Computed values

| formula | symmetry | method | result |
|---|---|---|---|
| intermetallic CuCo$_2$AuSn$_2$ | P$\bar{3}$m1, #164 | PBE | N(E) within ~0.2 eV of E$_F$ 0.735 states/eV per atom |
| GaAl$_2$Sb$_3$ (gallium aluminum antimonide) | P3m1, #156 | HSE06@PBE | computed minimum direct band gap 1.168 eV |